Simulation summary

Crystal & Case & Method & Remark & Result \\
\hline
a-Al$_2$O$_3$/a-In$_3$GaZn$_2$O$_8$ stack & O atom (bonded to 1 H at 0.97 Å and 3 Al at 1.91 to 1.99 Å; bonded to the added H; 4.6 Å into the amorphous Al2O3 from the interface) at interstitial H (charge +1; 3.6 Å into the amorphous Al2O3 from the interface) in a stack & r²SCAN ΔSCF on HSE06 geometries & atoms' shifts narrowly missed their lab check; one small model of the interface; includes a wider rearrangement of the stack & core-level O 1s binding-energy shift (relative to the same atom without the defect) 3.33 eV \\
HfO$_2$($\bar{1}$11) (monoclinic, hydroxylated, 2.3 terminal OH nm⁻² + 2.3 bridging OH nm⁻²) & O atom (bonded to C; one of 3 alike) of intact adsorbed dicobalt hexacarbonyl tert-butylacetylene, at a coverage of 0.76/nm² & HSE06 ΔSCF on r²SCAN+rVV10 geometries & not checked against measurements; less sure, as electrons probably drifted into a level that the hole pulls down & core-level O 1s binding-energy shift (relative to O bonded to C in gaseous CCTBA) -0.20 eV \\
a-HfO$_2$/a-In$_2$O$_3$ stack & O atom (bonded to 1 H at 1.00 Å, 1 Hf at 2.22 Å and 2 In at 2.31 to 2.35 Å; bonded to the added H; 0.7 Å into the amorphous In2O3 from the interface) at interstitial H (charge +1; 1.0 Å into the amorphous In2O3 from the interface) in a stack & PBEsol ΔSCF on HSE06 geometries & atoms' shifts narrowly missed their lab check; one small model of the interface & core-level O 1s binding-energy shift (relative to the same atom without the defect) 1.58 eV; initial-state part of the O 1s shift (relative to the same atom without the defect) 0.99 eV; final-state (screening) part of the O 1s shift (relative to the same atom without the defect) 0.59 eV \\
amorphous Ga-Zn-O with Ga:Zn = 1:5 & O atom (neighbours Ga at 1.79 Å (which has 4 O), Zn at 1.91 Å (4 O), Zn at 1.93 Å (4 O); 2.53 Å from the defect) at interstitial H (charge -1; as H on metal; nearest metals Zn at 1.6 Å, Zn at 1.7 Å, Zn at 2.5 Å, Zn at 3.0 Å and Ga at 3.0 Å) & LAK ΔSCF on r²SCAN geometries & not checked against measurements; a learned potential made the glass; usually not the lowest form at this charge; includes a lasting rearrangement of the glass; without the cell's charged background, about 0.2 eV higher per unit of positive charge & core-level O 1s binding-energy shift (relative to its element's mean in the defect-free film) -0.57 eV \\
TiN(111)–orthorhombic Hf$_{0.5}$Zr$_{0.5}$O$_2$–TiN(111) sandwich structure with its oxygen content raised by 5.6 atoms/nm² & O atom (bonded to 2 Hf at 2.10 to 2.29 Å and 3 Ti at 2.14 to 2.40 Å; 3.3 Å from the defect's centre; 1.5 Å outside the electrode's outer plane that the polarization points towards) at F on O's site (3.8 Å into the orthorhombic Hf0.5Zr0.5O2 from the electrode's outer plane that the polarization points towards) in a stack & LAK ΔSCF on r²SCAN geometries & atoms' shifts narrowly missed their lab check; one small model of the interface; the oxide has a head-to-head domain wall & core-level O 1s binding-energy shift (relative to the same atom without the defect) 0.05 eV \\
amorphous Ga-Zn-O with Ga:Zn = 1:1 & O atom (neighbours Ga at 1.81 Å (which has 4 O), Zn at 1.98 Å (4 O), Zn at 2.01 Å (4 O); 3.98 Å from the defect) at interstitial H (charge -1; as H on metal; nearest metals Zn at 1.6 Å, Zn at 2.0 Å, Zn at 3.2 Å, Ga at 3.2 Å and Zn at 3.5 Å) & r²SCAN ΔSCF & not checked against measurements; a learned potential made the glass; usually not the lowest form at this charge; without the cell's charged background, about 0.2 eV higher per unit of positive charge & core-level O 1s binding-energy shift (relative to its element's mean in the defect-free film) -0.55 eV \\
a-Ga$_2$O$_3$ & O atom (neighbours Ga at 1.88 Å (which has 4 O), Ga at 1.93 Å (4 O), Ga at 1.94 Å (5 O); 2.36 Å from the defect) at an O vacancy (charge 0; the missing O was bonded to 3 Ga; nearest metals Ga at 1.5 Å, Ga at 1.6 Å, Ga at 2.1 Å, Ga at 3.2 Å and Ga at 3.4 Å) & r²SCAN ΔSCF & not checked against measurements; a learned potential made the glass & core-level O 1s binding-energy shift (relative to its element's mean in the defect-free film) 0.20 eV \\
a-InGaZnO (In:Ga:Zn = 3:2:1) & O atom (neighbours Ga at 1.93 Å (which has 4 O), In at 2.17 Å (5 O), In at 2.19 Å (5 O), In at 2.20 Å (5 O); 3.79 Å from the defect) at an O vacancy holding one H (charge +1; as H on metal; the missing O was bonded to 3 In; nearest metals In at 2.0 Å, In at 2.5 Å, In at 3.2 Å, In at 3.3 Å and Ga at 3.5 Å) & r²SCAN ΔSCF & not checked against measurements; a learned potential made the glass; without the cell's charged background, about 0.2 eV higher per unit of positive charge & core-level O 1s binding-energy shift (relative to its element's mean in the defect-free film) 0.62 eV \\
amorphous In-Ga-O with In:Ga = 1:2 & O atom (neighbours Ga at 1.88 Å (which has 4 O), Ga at 1.90 Å (4 O), Ga at 1.91 Å (4 O); 2.08 Å from the defect) at an O vacancy (charge +2; the missing O was bonded to 3 Ga; nearest metals Ga at 2.0 Å, Ga at 2.1 Å, Ga at 2.2 Å, In at 3.2 Å and Ga at 3.7 Å) & r²SCAN ΔSCF & not checked against measurements; a learned potential made the glass; includes a lasting rearrangement of the glass; without the cell's charged background, about 0.2 eV higher per unit of positive charge & core-level O 1s binding-energy shift (relative to its element's mean in the defect-free film) 1.14 eV \\
HfO$_2$/SiO$_2$ on Si$_{0.5}$Ge$_{0.5}$(001) pseudomorphically strained to Si & O atom (bonded to 1 Si at 1.66 Å and 1 P at 1.66 Å with an angle of 151°; bonded to the added P; 0.1 Å into the Si0.5Ge0.5 from the Si0.5Ge0.5/SiO2 interface at the channel's upper face) at a Si dangling bond (backed by one Ge, one O and one Si) with P in place of the Si (charge 0; 0.5 Å into the Si0.5Ge0.5 from the Si0.5Ge0.5/SiO2 interface at the channel's upper face) in a stack & r²SCAN ΔSCF on HSE06 geometries & atoms' shifts narrowly missed their lab check; one small model of the interface; the alloy is an ordered stand-in & core-level O 1s binding-energy shift (relative to the same atom without the defect) 0.10 eV \\
zircon-type hafnium orthosilicate & P$_{\mathrm{Si}}$-La$_{\mathrm{Hf}}$ complex, charge 0, atom: O with 1 P at 1.55 Å and 2 Hf at 2.20 to 2.30 Å, 1.5 Å from the defect & r²SCAN ΔSCF & such values missed their lab check & core-level O 1s binding-energy shift (relative to the perfect crystal) 1.09 eV; initial-state part of the O 1s shift (relative to the perfect crystal) 0.91 eV; final-state (screening) part of the O 1s shift (relative to the perfect crystal) 0.18 eV \\
amorphous In-Zn-O with In:Zn = 5:1 & O atom (neighbours In at 2.12 Å (which has 5 O), In at 2.17 Å (5 O), In at 2.22 Å (6 O)), quenched structure 6, no defects & LAK ΔSCF on r²SCAN geometries & not checked against measurements; a learned potential made the glass & core-level O 1s binding-energy shift (relative to its element's mean in the defect-free film) 0.19 eV \\